First-principles data

1. BiRu2O6 (space group P-31m): HSE06 computed band gap 0.63 eV
2. MgCrP (space group R-3m): HSE06 computed least direct gap 0.52 eV
3. FeSnN2 (space group Pna21): r2SCAN shear modulus 47 GPa, Young's modulus 128 GPa
4. Al3C2N (space group P3m1): r2SCAN density 3.02 g/cm³, energy above competing phases 99 meV/atom, cohesive energy 5.71 eV/atom